Calculated properties

- wurtzite AlN (P63mc), Pb on Al's site, charge -1, no free-carrier scattering, 1e20 defects/cm³: HSE06 (partly with r2SCAN force constants) + T-matrix and Boltzmann transport (remark: the same calculation in r2SCAN missed its lab check on dopants that give free carriers; the defect's scattering is probably a little low) lattice thermal conductivity perpendicular to the c axis at 300 K 88.2 W m⁻¹ K⁻¹, lattice thermal conductivity along the c axis at 300 K 97.0 W m⁻¹ K⁻¹